r²SCAN run on CaOsCuH6 in R3m finished: net magnetic moment μ = 0.11 μB per atom
r²SCAN run on NaLiAs2 in P21/c finished: net magnetic moment μ = 0.00 μB per atom
r²SCAN run on IO₅Pa in Pmn2₁ finished: net magnetic moment μ = 0.00 μB per atom
r²SCAN+rVV10 run on Cs2Mo3S3 in P-6m2 finished: net magnetic moment μ = 0.00 μB per atom
r²SCAN+D4 run on BrPSi in Pmn2₁ finished: net magnetic moment μ = 0.00 μB per atom
r²SCAN+rVV10 run on F₄InNbO in C2 finished: net magnetic moment μ = 0.00 μB per atom
r²SCAN+rVV10 run on Ba₃Br₂CaP₂ in Cm finished: net magnetic moment μ = 0.00 μB per atom
r²SCAN run on Ni2PdAgN in P4/mmm finished: net magnetic moment μ = 0.27 μB per atom
r²SCAN+rVV10 run on CsGa₂H₇ in R-3 finished: net magnetic moment μ = 0.00 μB per atom
rev-vdW-DF2 run on I₂MgSb in P-3m1 finished: net magnetic moment μ = 0.00 μB per atom
r²SCAN+D4 run on BiBr₂LiSe in Cmc2₁ finished: net magnetic moment μ = 0.00 μB per atom
r²SCAN run on As₇CsK₂P₄ in P1 finished: net magnetic moment μ = 0.00 μB per atom
r²SCAN+rVV10 run on LaNaOS in P4/nmm finished: net magnetic moment μ = 0.00 μB per atom
r²SCAN run on MoB4 in R-3m finished: net magnetic moment μ = 0.00 μB per atom
r²SCAN+rVV10 run on O₈PbSnW₂ in P1 finished: net magnetic moment μ = 0.00 μB per atom
HSE run on As₂Hg₃S₁₂W₇ in P-6 finished: net magnetic moment μ = 0.00 μB per atom
r²SCAN+rVV10 run on BBe₂F₂LiO₃ in Ccc2 finished: net magnetic moment μ = 0.00 μB per atom
r²SCAN run on potassium disilicate in Aea2 finished: net magnetic moment μ = 0.00 μB per atom
HSE run on B2 strontium sulfide finished: net magnetic moment μ = 0.00 μB per atom
r²SCAN+rVV10 run on PbAu2Cl8 in I422 finished: net magnetic moment μ = 0.00 μB per atom
r²SCAN run on gallium oxide in Ia-3 finished: net magnetic moment μ = 0.00 μB per atom
HSE run on CaO₆SnTe in P312 finished: net magnetic moment μ = 0.00 μB per atom
r²SCAN+rVV10 run on Na₂Se₄SiTl₂ in P2₁ finished: net magnetic moment μ = 0.00 μB per atom
optB86b-vdW run on zinc indium selenide in Amm2 finished: net magnetic moment μ = 0.00 μB per atom
rev-vdW-DF2 run on Br₂Sb₂Zn in R-3m finished: net magnetic moment μ = 0.00 μB per atom
r²SCAN run on Ba2Cu3Ag in Pmm2 finished: net magnetic moment μ = 0.00 μB per atom
r²SCAN run on Ir₂Li₃ in R-3m finished: net magnetic moment μ = 0.00 μB per atom
r²SCAN run on V2TcRu in Fm-3m finished: net magnetic moment μ = 0.16 μB per atom
r²SCAN+rVV10 run on PbLuCuS3 in Cmcm finished: net magnetic moment μ = 0.00 μB per atom
r²SCAN run on AgLi₇Sr in P4/mmm finished: net magnetic moment μ = 0.00 μB per atom
r²SCAN run on O₂RbSc in P6₃/mmc finished: net magnetic moment μ = 0.00 μB per atom
r²SCAN+rVV10 run on Mg₃PbS in Pm-3m finished: net magnetic moment μ = 0.00 μB per atom